Simulation summary

Crystal, Space group, Theory, Remark, ΔHf [eV/atom]
Nb5MnRh4, P4/mmm, BEEF-vdW, doubtful: it includes the strain energy of another functional's geometry, -0.32
Zr2NbRh2, Immm, optB88-vdW, -, -0.50